formula; space group; system; functional; formation energy [eV]
Cu2InBS4; I-4; neutral S vacancy, S-rich; r2SCANh; 2.40
Al2Ti5N3; R-3m; neutral nitrogen vacancy defect, at the N-rich extreme; r2SCAN; 3.75
ScTaGe; I4/mmm; neutral tantalum vacancy defect, at the Ta-rich extreme; r2SCAN; 1.93
alpha-gallium germanium telluride; -; neutral tellurium vacancy defect, at the Te-rich extreme; r2SCAN+rVV10; 2.74
BaSbTe3; P2_12_12_1; neutral tellurium vacancy defect, at the Te-rich extreme; r2SCAN+rVV10; 0.81
CdPdAs4O12; P-31m; neutral oxygen vacancy defect, at the O-rich extreme; r2SCAN; 3.85
Mg4CdSe5; P3m1; neutral magnesium vacancy defect, at the Mg-rich extreme; r2SCAN+rVV10; 5.43
orthorhombic Ni4Nb2O9; Pbcn; neutral oxygen vacancy defect, at the O-rich extreme; r2SCAN+U; 5.24
silver bismuth tungstate; C2/m; neutral oxygen vacancy defect, at the O-rich extreme; r2SCAN; 4.28
SrGeTeO6; P312; neutral O vacancy, O-rich; HSE06; 2.94
TiGaGe; Cmcm; neutral Ti vacancy, Ti-rich; r2SCAN; 2.52
Ho6As5Br; C2/m; neutral bromine vacancy defect, at the Br-rich extreme; r2SCAN; 3.45
Ca2Ga2O5; Ima2; neutral oxygen vacancy defect, at the O-rich extreme; r2SCAN; 4.47
ZnTi3N2; P6_3/mmc; neutral zinc vacancy defect, at the Zn-rich extreme; r2SCAN; 2.43
NaCuTe2; P4/nmm; neutral copper vacancy defect, at the Cu-rich extreme; r2SCAN+rVV10; 0.51
Ag2InGaSe4; I-4; neutral silver vacancy defect, at the Ag-rich extreme; r2SCAN+rVV10; 0.59
ThPtAl3; I4mm; neutral aluminum vacancy defect, at the Al-rich extreme; r2SCAN; 2.32
SrAl2O4; P21; neutral Al vacancy, Al-rich; r2SCAN+rVV10; 12.47
Lu2TiO5; Cmcm; neutral oxygen vacancy defect, at the O-rich extreme; HSE06; 5.58
Ba3Sc2Cr2As2O5; I4/mmm; neutral oxygen vacancy defect, at the O-rich extreme; r2SCAN; 5.18
Ba2LaRuO6; C2/m; neutral O vacancy, O-rich; r2SCAN; 4.00
ScTaRu2; Fm-3m; neutral tantalum vacancy defect, at the Ta-rich extreme; r2SCAN; 3.82
AgZn3InS5; C222_1; neutral zinc vacancy defect, at the Zn-rich extreme; r2SCAN; 3.62
In5As3Se3; Pmm2; neutral indium vacancy defect, at the In-rich extreme; r2SCAN+rVV10; 2.87
K2Pb2O3; I2_13; neutral lead vacancy defect, at the Pb-rich extreme; r2SCAN; 3.58
CuGa3As2Te2; P-4m2; neutral copper vacancy defect, at the Cu-rich extreme; r2SCAN; 0.08
Tl2Cu2Hf3Se8; C2/m; neutral copper vacancy defect, at the Cu-rich extreme; r2SCAN; 0.70
scheelite-type lutetium vanadate; I4_1/a; neutral oxygen vacancy defect, at the O-rich extreme; r2SCAN; 4.75
L21 Pd2MnIn; -; neutral indium vacancy defect, at the In-rich extreme; r2SCAN; 2.43
LN-type zinc tin trioxide; -; neutral oxygen vacancy defect, at the O-rich extreme; r2SCAN; 4.32
pyrochlore bismuth iridate; -; neutral oxygen vacancy defect, at the O-rich extreme; r2SCAN; 1.67
Zn2Fe3CrO8; R-3m; neutral Fe vacancy, Fe-rich; r2SCAN+U; 5.57